Calculated properties

Within DFT-r2SCAN, Ge3SeTe2 (P3m1, no. 156) is found to have an elastic constant C13 of 19.25 GPa, an elastic constant C33 of 29.85 GPa, an elastic constant C44 of 27.21 GPa, a Poisson's ratio (Hill average) of 0.212, a longitudinal speed of sound in a polycrystal of 3.327 km/s and a transverse speed of sound in a polycrystal of 2.012 km/s.
Within DFT-PBEsol, the Mn-Pt-Pd compound MnPtPd2 (P4/mmm, no. 123) is found to have an elastic constant C13 of 173.7 GPa, an elastic constant C33 of 279.4 GPa, an elastic constant C44 of 112.6 GPa, a largest spin moment on one atom of 3.712 μB, a magnetocrystalline anisotropy (positive for an easy axis) of -0.188 meV/atom and a magnetocrystalline anisotropy per volume (positive for an easy axis) of -2.106 MJ/m³.
Within DFT-PBEsol, SrPdBr6 (strontium palladium bromide) (R-3, no. 148) is found to have an elastic constant C13 of 20.98 GPa, an elastic constant C33 of 41.47 GPa, an elastic constant C44 of 10.47 GPa, a Poisson's ratio (Hill average) of 0.367, a longitudinal speed of sound in a polycrystal of 2.800 km/s and a transverse speed of sound in a polycrystal of 1.283 km/s.
Within BLYP+D3(BJ), Mg2SnS4 (magnesium tin sulfide) (I-42m, no. 121) is found to have an elastic constant C13 of 33.90 GPa, an elastic constant C33 of 49.64 GPa, an elastic constant C44 of 28.73 GPa, a Poisson's ratio (Hill average) of 0.310, a longitudinal speed of sound in a polycrystal of 4.326 km/s and a transverse speed of sound in a polycrystal of 2.269 km/s.
Sr2PdAl (R3m) was studied in DFT-PBEsol, where its elastic constant C13 equals 13.69 GPa, its elastic constant C33 equals 26.05 GPa, its elastic constant C44 equals 5.70 GPa, its Poisson's ratio (Hill average) equals 0.379, its longitudinal speed of sound in a polycrystal equals 2.914 km/s and its transverse speed of sound in a polycrystal equals 1.288 km/s.
Co2Pt7 (P-31m) was studied in DFT-PBEsol, where its elastic constant C13 equals 185.0 GPa, its elastic constant C33 equals 431.4 GPa, its elastic constant C44 equals 89.81 GPa, its largest spin moment on one atom equals 2.056 μB, its Poisson's ratio (Hill average) equals 0.331 and its longitudinal speed of sound in a polycrystal equals 4.600 km/s.
LaPdAs (lanthanum palladium arsenide) (P-6m2, no. 187) was studied in DFT-PBEsol, where its elastic constant C13 equals 54.52 GPa, its elastic constant C33 equals 137.6 GPa, its elastic constant C44 equals 37.71 GPa, its Poisson's ratio (Hill average) equals 0.316, its longitudinal speed of sound in a polycrystal equals 4.444 km/s and its transverse speed of sound in a polycrystal equals 2.304 km/s.
W2Co3Cu (R-3m) (on the lattice of Nb2Co3Cu) was studied in DFT-PBEsol, where its elastic constant C13 equals 138.2 GPa, its elastic constant C33 equals 369.3 GPa, its elastic constant C44 equals 107.5 GPa, its largest spin moment on one atom equals 0.512 μB, its Poisson's ratio (Hill average) equals 0.280 and its longitudinal speed of sound in a polycrystal equals 5.291 km/s.
the Cr-Pt-Pd-Ni compound Cr4PtPd2Ni3 (P4mm, no. 99) was studied in DFT-PBEsol (remark: not the ground state), where its elastic constant C13 equals 194.8 GPa, its elastic constant C33 equals 348.0 GPa, its elastic constant C44 equals 140.5 GPa, its Poisson's ratio (Hill average) equals 0.307, its longitudinal speed of sound in a polycrystal equals 6.088 km/s and its transverse speed of sound in a polycrystal equals 3.213 km/s.
Within DFT-PBEsol, CsBiSSe (R3m, no. 160) is found to have an elastic constant C13 of 26.22 GPa, an elastic constant C33 of 68.63 GPa, an elastic constant C44 of 24.31 GPa, a Poisson's ratio (Hill average) of 0.269, a longitudinal speed of sound in a polycrystal of 3.297 km/s and a transverse speed of sound in a polycrystal of 1.855 km/s.
Al3NP2 (P3m1) was studied in DFT-r2SCAN, where its elastic constant C13 equals 58.26 GPa, its elastic constant C33 equals 252.7 GPa, its elastic constant C44 equals 49.64 GPa, its Poisson's ratio (Hill average) equals 0.281, its Vickers hardness (empirical estimate) equals 8.329 GPa and its longitudinal speed of sound in a polycrystal equals 8.387 km/s.
Mn3SnGe2 (manganese tin germanide) (P6/mmm, no. 191) was studied in DFT (LDA), where its elastic constant C13 equals 85.12 GPa, its elastic constant C33 equals 283.8 GPa, its elastic constant C44 equals 88.57 GPa, its largest spin moment on one atom equals 1.800 μB, its magnetocrystalline anisotropy (positive for an easy axis) equals 0.027 meV/atom and its magnetocrystalline anisotropy per volume (positive for an easy axis) equals 0.294 MJ/m³.
Within DFT (LDA), the V-Ru compound V2Ru (I4/mmm, no. 139) is found to have an elastic constant C13 of 169.8 GPa, an elastic constant C33 of 479.7 GPa, an elastic constant C44 of 109.1 GPa, a Poisson's ratio (Hill average) of 0.312, a longitudinal speed of sound in a polycrystal of 6.998 km/s and a transverse speed of sound in a polycrystal of 3.658 km/s.
BaZn2Si (barium zinc silicide) (R3m, no. 160) was studied in DFT-r2SCAN, where its elastic constant C13 equals 22.44 GPa, its elastic constant C33 equals 79.31 GPa, its elastic constant C44 equals 32.23 GPa, its Poisson's ratio (Hill average) equals 0.241, its longitudinal speed of sound in a polycrystal equals 4.101 km/s and its transverse speed of sound in a polycrystal equals 2.395 km/s.
Within DFT-r2SCAN, Na3Sr3Sb2Bi (P-62m, no. 189) is found to have an elastic constant C13 of 17.45 GPa, an elastic constant C33 of 67.99 GPa, an elastic constant C44 of 26.00 GPa, a Poisson's ratio (Hill average) of 0.197, a longitudinal speed of sound in a polycrystal of 3.732 km/s and a transverse speed of sound in a polycrystal of 2.292 km/s.
Within DFT-r2SCAN, the Fe-Pb compound Fe5Pb (P4/mmm, no. 123) is found to have an elastic constant C13 of 89.30 GPa, an elastic constant C33 of 84.44 GPa, an elastic constant C44 of 34.68 GPa, a largest spin moment on one atom of 2.937 μB, a Poisson's ratio (Hill average) of 0.360 and a longitudinal speed of sound in a polycrystal of 3.799 km/s.
Within HSEsol, ordered SrCd0.5Zn0.5OTe (P3m1, no. 156) is found to have an elastic constant C13 of 30.69 GPa, an elastic constant C33 of 72.59 GPa, an elastic constant C44 of 23.79 GPa, a Poisson's ratio (Hill average) of 0.291, a longitudinal speed of sound in a polycrystal of 3.915 km/s and a transverse speed of sound in a polycrystal of 2.126 km/s.
Within DFT-PBEsol, CrTiSiC3 (P3m1, no. 156) is found to have an elastic constant C13 of 115.4 GPa, an elastic constant C33 of 341.3 GPa, an elastic constant C44 of 5.42 GPa, a largest spin moment on one atom of 1.378 μB and a Poisson's ratio (Hill average) of 0.411.
Within DFT-PBEsol, Li2MgCdSb2 (P-4m2) is found to have an elastic constant C13 of 27.29 GPa, an elastic constant C33 of 66.96 GPa, an elastic constant C44 of 29.13 GPa, a Poisson's ratio (Hill average) of 0.244, a longitudinal speed of sound in a polycrystal of 4.059 km/s and a transverse speed of sound in a polycrystal of 2.363 km/s.
Within DFT (LDA), the Y-Cr-Pd compound YCrPd6 (P4/mmm, no. 123) (remark: not the ground state) is found to have an elastic constant C13 of 150.7 GPa, an elastic constant C33 of 246.7 GPa, an elastic constant C44 of 93.94 GPa, a largest spin moment on one atom of 2.459 μB, a magnetocrystalline anisotropy (positive for an easy axis) of -0.017 meV/atom and a magnetocrystalline anisotropy per volume (positive for an easy axis) of -0.179 MJ/m³.
NaCdAsO4 (I-4, no. 82) was studied in DFT-PBEsol, where its elastic constant C13 equals 27.01 GPa, its elastic constant C33 equals 41.89 GPa, its elastic constant C44 equals 20.80 GPa, its Poisson's ratio (Hill average) equals 0.316, its longitudinal speed of sound in a polycrystal equals 3.709 km/s and its transverse speed of sound in a polycrystal equals 1.924 km/s.
Within DFT-r2SCAN, the Mg-Ti-Fe compound MgTi3Fe4 (R-3m, no. 166) (remark: doubtful) is found to have an elastic constant C13 of 52.22 GPa, an elastic constant C33 of 201.0 GPa, an elastic constant C44 of 55.76 GPa, a largest spin moment on one atom of 2.415 μB, a Poisson's ratio (Hill average) of 0.255 and a longitudinal speed of sound in a polycrystal of 5.701 km/s.
Within DFT-r2SCAN, LaCoAs (lanthanum cobalt arsenide) (I4_1md, no. 109) (in the unit cell of LaPtAs) is found to have an elastic constant C13 of 30.98 GPa, an elastic constant C33 of 146.8 GPa, an elastic constant C44 of 42.22 GPa, a largest spin moment on one atom of 1.577 μB, a Poisson's ratio (Hill average) of 0.213 and a longitudinal speed of sound in a polycrystal of 4.377 km/s.
Within DFT-r2SCAN, the Pt-Co-Sn compound Pt5Co2Sn (I4/mmm, no. 139) (in the unit cell of Ni5Co2Sn) is found to have an elastic constant C13 of 546.8 GPa, an elastic constant C33 of 798.7 GPa, an elastic constant C44 of 227.5 GPa, a largest spin moment on one atom of 1.797 μB, a Poisson's ratio (Hill average) of 0.360 and a longitudinal speed of sound in a polycrystal of 6.613 km/s.